When vanadium diantimonide (VSb2) [#140] is calculated with PET-OMat-S (machine-learned potential), the lowest optical phonon at the zone centre (negative if imaginary) is 95.73 cm⁻¹.
We ran r2SCAN on YScIn2N4 [#123] (+3.6% equibiaxial strain in (001)) (remark: doubtful) and found that its lowest optical phonon at the zone centre (negative if imaginary) is -168.4 cm⁻¹.
When Ba2MgO3 [Immm] is calculated with PBEsol+D3(BJ), the lowest optical phonon at the zone centre (negative if imaginary) is -201.0 cm⁻¹.
We ran r2SCAN on Cs2SeF2Cl4 [#139] (uniaxial strain ∥ [110]: +2.25%, transverse dimensions constant) and found that its lowest optical phonon at the zone centre (negative if imaginary) is -29.35 cm⁻¹, its mean electronic relative permittivity is 2.823 and its long-wavelength refractive index (mean over directions) is 1.680.
We ran r2SCAN+D3(BJ) on PNO2Br6 [#12] and found that its lowest optical phonon at the zone centre (negative if imaginary) is -303.7 cm⁻¹.
We ran PBEsol on ZnHg3SeTe3 [R3m] and found that its lowest optical phonon at the zone centre (negative if imaginary) is 15.71 cm⁻¹, its lattice thermal conductivity across the c axis at 300 K is 0.712 W/(m K) and its lattice thermal conductivity along the c axis at 300 K is 0.774 W/(m K).
We ran r2SCAN on InSnSb2 [#65] and found that its lowest optical phonon at the zone centre (negative if imaginary) is -85.77 cm⁻¹.
We ran MACE-MPA-0 (machine-learned potential) on Ge3Si7 [R3m] (-0.75% biaxial strain in the (0001) plane) and found that its lowest optical phonon at the zone centre (negative if imaginary) is 60.13 cm⁻¹.
When gallium vanadate (GaVO4) [#216] is calculated with HSE06, the lowest optical phonon at the zone centre (negative if imaginary) is -47.59 cm⁻¹.
We ran HSE06 on Zn4S3Te [R3m] (-3% uniaxial strain along [0001]) and found that its lowest optical phonon at the zone centre (negative if imaginary) is 41.40 cm⁻¹.
We ran LDA on SrAuCuGe2 [#119] and found that its lowest optical phonon at the zone centre (negative if imaginary) is 25.78 cm⁻¹.
When BaLaAl2O6 [#225] is calculated with SevenNet-l3i5 (machine-learned potential), the lowest optical phonon at the zone centre (negative if imaginary) is 52.00 cm⁻¹.
We ran MACE-MPA-0 (machine-learned potential) on Sc6CoNi3Zn2 [I4mm] (-0.8% biaxial strain in the (001) plane) and found that its lowest optical phonon at the zone centre (negative if imaginary) is 73.77 cm⁻¹.
We ran PBEsol on lithium nitride (Li3N) [#221] (+3% [001] uniaxial strain) and found that its lowest optical phonon at the zone centre (negative if imaginary) is 254.4 cm⁻¹, its mean lattice thermal conductivity at 300 K is 18.91 W/(m K), its lattice thermal conductivity across the c axis at 300 K is 19.13 W/(m K), its lattice thermal conductivity along the c axis at 300 K is 18.46 W/(m K) and its mean lattice thermal conductivity at 300 K with a single isotope of each element is 19.82 W/(m K).
When NaCaCdAs [#216] is calculated with PET-OMAD-S (machine-learned potential), the lowest optical phonon at the zone centre (negative if imaginary) is 72.81 cm⁻¹.
We ran MACE-MPA-0 (machine-learned potential) on Ru5Ni [P-6m2] and found that its lowest optical phonon at the zone centre (negative if imaginary) is 81.60 cm⁻¹.
We ran PET-MAD-S 1.6 (machine-learned potential) on Ga7P2As3Sb2 [R3m] (on the lattice of In7P2As3Sb2) and found that its lowest optical phonon at the zone centre (negative if imaginary) is 32.53 cm⁻¹.
We ran PBEsol on CaZnPH [R-3m] and found that its lowest optical phonon at the zone centre (negative if imaginary) is 94.27 cm⁻¹.
When BeHg2Zn2Se5 [#119] (+2.4% [100] uniaxial strain) is calculated with PBEsol, the lowest optical phonon at the zone centre (negative if imaginary) is 24.72 cm⁻¹.
We ran PBEsol on Cd3HgS2Te2 [#156] (+2% [0001] uniaxial strain) and found that its lowest optical phonon at the zone centre (negative if imaginary) is 19.80 cm⁻¹.
We ran BLYP+U on KZrF5 [#71] and found that its lowest optical phonon at the zone centre (negative if imaginary) is 43.56 cm⁻¹, its mean electronic relative permittivity is 1.881 and its long-wavelength refractive index (mean over directions) is 1.371.
We ran HISS on Na2BaSrSb2 [#115] and found that its lowest optical phonon at the zone centre (negative if imaginary) is 53.60 cm⁻¹.
We ran r2SCAN on Lu2PdAg [#123] (at the lattice parameters of Y2PdAg) and found that its lowest optical phonon at the zone centre (negative if imaginary) is 57.86 cm⁻¹.
When Cu2CdPbS2Se2 [C2] is calculated with PBEsol, the lowest optical phonon at the zone centre (negative if imaginary) is 52.21 cm⁻¹.